Calculated properties

rhombohedral Cu3Zn(11-20) slab [#166], 5.1 Å thick film
functional: GGA-PBE
E_vac − EF: 4.33 eV

monoclinic NbAs2(110) slab [#12], 6.2 Å thick film
functional: GGA-PBEsol
E_vac − EF: 4.99 eV

Ag3In, film with its surfaces parallel to the (111) planes, around 10 angstroms thick, outermost indium swapped out for gold
functional: GGA-PBE
E_vac − EF: 4.63 eV

Co [Fm-3m], (001) surface, 8.7 Å film
functional: revPBE
E_vac − EF: 4.23 eV
expt.: Co (fcc, Fm-3m): work function = 5 eV

InTe [Fm-3m], (110) surface, 17.4 Å film
functional: GGA-PBEsol
E_vac − EF: 4.34 eV

SrAgCuSi [R3m], (11-20) surface, 6.3 Å film
functional: GGA-PBEsol
E_vac − EF: 1.87 eV

CoFe, film with its surfaces parallel to the (110) planes, around 12 angstroms thick, outermost iron swapped out for titanium
functional: GGA-PBE
E_vac − EF: 4.21 eV

GaBi, (110) film, about 11 Å thick
functional: PBE+D3(BJ)
E_vac − EF: 3.82 eV